Computed values

A Ge-site vacancy in Ag₂CdGeTeSe₃ (Cm) was studied in HSE06, where its E(+1/0) - E_VBM equals 0.62 eV and its E_CBM - E(+1/0) equals 0.07 eV. AgMnTe₂ (P2₁/m) was studied in r²SCAN + SOC, where its magnetic anisotropy energy density equals 2.29 MJ/m³, its E_MCA equals 1.5 meV per magnetic atom, its μ₀H_a equals 13 T, its hardness parameter κ equals 3.78 and its theoretical (BH)_max equals 40 kJ/m³. Within r2SCAN, Co10SnB3 (Fm-3m) is found to have an A_U of 0.33. Within r²SCAN+rVV10, Ag₉O₂F₁₄ (P1) is found to have a number of electrons in occupied 4d states per Ag atom of 9.3, a VBM-referenced center of mass of the occupied Ag 4d partial DOS of -2.71 eV, a number of electrons in occupied 2p states per O atom of 4.9, a VBM-referenced center of mass of the occupied O 2p partial DOS of -3.81 eV, a number of electrons in occupied 2p states per F atom of 5.6 and a VBM-referenced center of mass of the occupied F 2p partial DOS of -3.75 eV. Within HSE06, K₃PbCe₃S₈ (R-3m) is found to have a largest magnitude of the magnetisation integrated over one Ce-centred atomic sphere of 0.99 μB. Within r²SCAN+rVV10, AuSn (10-11) grown on CuScS₂ (11-20) is found to have a dipole-induced potential shift at the interface of -0.12 eV. Within r²SCAN with HSE06 band edges, Co on Cd's site in Cd2OSe (I-42d) (in the growth that favours it most) is found to have a defect formation energy at the valence band maximum (q = +2) of 0.43 eV, a defect formation energy at the valence band maximum (q = +1) of -0.03 eV and a defect formation energy at the valence band maximum (q = 0) of 0.64 eV. Within r²SCAN with hybrid band edges, an amorphous Ti₀.₈Ba₀.₂O₁.₈ gate dielectric on GaN (remark: a learned potential made the glass; this method missed its lab check) is found to have a hole tunneling barrier of 0.964 eV. Within r²SCAN with HSE06 band edges, substitutional Gd on the In site in Cu₂In₂SeS₃ (C2) (at the chemical potential limit most favorable to the defect) is found to have a defect formation energy at the valence band maximum (q = 0) of 1.14 eV. Sr₂LaIrO₆ (P2₁/c) was studied in r2SCAN, where its principal EFG component V_zz at the Ir site equals 23.2 ×10²¹ V/m², its asymmetry parameter η of the Ir EFG tensor equals 0.60, its unsigned quadrupole coupling constant (QCC) of Ir equals 458 MHz and its highest nuclear quadrupole resonance frequency of iridium equals 242 MHz. Ni₅SbP (P4/mmm) was studied in r2SCAN, where its width of the hyperbolic region equals 0.00 eV. Within r2SCAN, AgAlSiS₄ (I-4) is found to have a √⟨u²⟩ per Cartesian component for Ag at 0 K of 0.052 Å, a √⟨u²⟩ per Cartesian component for Al at 0 K of 0.052 Å, a √⟨u²⟩ per Cartesian component for Si at 0 K of 0.049 Å and a √⟨u²⟩ per Cartesian component for S at 0 K of 0.054 Å. BiInO₃ (100) with a TaSi₂ (10-10) overlayer was studied in r²SCAN+rVV10 with HSE06 band edges (remark: this method failed a lab check: a barrier's change between two metals on one substrate), where its n-SBH equals 1.05 eV. As measured, Mg0.5Zn0.5F2 (phase not stated) has a refractive index of 1.4 (single crystal, at 589 nm, in the basal plane). Within r2SCAN, ordered Mg₀.₅Zn₀.₅F₂ (Pnc2) is found to have a refractive index for polarisation parallel to the b-axis of 1.474. Within r2SCAN, CaYNi (C2/m) is found to have a principal EFG component V_zz at the Ca site of -2.64 ×10²¹ V/m², an asymmetry parameter η of the Ca EFG tensor of 0.81, an unsigned quadrupole coupling constant (QCC) of Ca of 2.60 MHz, a highest nuclear quadrupole resonance frequency of calcium of 0.519 MHz, a principal EFG component V_zz at the Y site of 3.52 ×10²¹ V/m² and an asymmetry parameter η of the Y EFG tensor of 0.06. Ba₆Pt₂Zn (P-31m) was studied in r2SCAN, where its principal EFG component V_zz at the Pt site equals -1.23 ×10²¹ V/m² and its asymmetry parameter η of the Pt EFG tensor equals 0.00. Within r²SCAN+rVV10, 4H SiC(0001)A on Pnma CaH2(001) is found to have an ideal work of separation (W_sep) of 1.88 J m-2 and a shortest film–substrate distance of 1.11 Å. the AgMg (110)–LiAlO₂ (100) interface was studied in r²SCAN+rVV10 (remark: this method failed a lab check: a work of adhesion's change between two substrates), where its separation work equals 0.74 J m-2, its interfacial work of adhesion (bounded above by 2γ of the metal) equals 0.74 J m-2 and its contact angle (CA) equals 109 degrees. Na₂OsO₄ (P-62m) was studied in r²SCAN + SOC (remark: The undoped crystal's own electrons and holes change the coefficient by 10 μV/K or more up to 10¹⁹ per cm³ at 600 K and up to 10²⁰ at 900 K, and the second set's often at heavier doping and lower temperature too. Those values hang on the gap, and on giving electrons and holes the same relaxation time. r2SCAN usually makes a gap too narrow. HSE06 gives these bands a gap of 1.79 eV), where its intrinsic a-axis thermopower at 600 K equals 42 μV/K and its intrinsic a-axis thermopower at 900 K equals -31 μV/K. The 197Au Mössbauer spectrum of NiCu2Au (I4/mmm) was studied in r2SCAN, where its Mössbauer quadrupole splitting of gold equals 0.58 mm/s, its principal EFG component V_zz at the Au site equals 5.48 ×10²¹ V/m² and its asymmetry parameter η of the Au EFG tensor equals 0.00. BaCr₂P₂ (I4/mmm) was studied in r2SCAN, where its redness (a*) equals -3. Within r2SCAN, stannite-type CuZn₂GaSe₄ is found to have a m_pol (holes) of 0.72 m_e. MnVSe₄ (P2/m) was studied in r²SCAN + SOC, where its orbital magnetic moment of manganese with spins along the b axis equals 0.030 μB, its m_orb(Mn) for M ∥ [1 0 −0.10] equals 0.027 μB and its m_orb(V) for M ∥ [1 0 −0.10] equals -0.025 μB. Mg₄AuZn (I422) was studied in r2SCAN, where its principal EFG component V_zz at the Au site equals -10.0 ×10²¹ V/m² and its asymmetry parameter η of the Au EFG tensor equals 0.00.